DFT results

Crystal & Functional & Remark & Calculated insulator band gap [eV] \\
\hline
amorphous Sc2Si2O7 on monolayer MoS2 & dielectric-dependent PBE0 & a learned potential made the glass; this method failed its lab check & 7.461 \\
a-Ti0.9Zr0.1O2/4H-SiC & dielectric-dependent PBE0 & a learned potential made the glass & 4.836 \\
a-Si0.8Ti0.2O1.71N0.19/gallium nitride & dielectric-dependent PBE0 & a learned potential made the glass & 6.874 \\
a-InLuO3/gallium nitride & dielectric-dependent PBE0 & a learned potential made the glass & 3.678 \\
a-Nd0.6Sc0.4O1.29N0.14/monolayer tungsten diselenide & dielectric-dependent PBE0 & a learned potential made the glass; this method failed its lab check; 4f levels left out & 4.192 \\
a-Tm2O3/SiGe & dielectric-dependent PBE0 & a learned potential made the glass; this method failed its lab check; 4f levels left out & 5.657 \\
a-Ta0.6Mg0.4O1.9/silicon & dielectric-dependent PBE0 & a learned potential made the glass; this method failed its lab check & 6.275 \\
a-AlPrO3/gallium nitride & dielectric-dependent PBE0 & a learned potential made the glass; 4f levels left out & 5.971 \\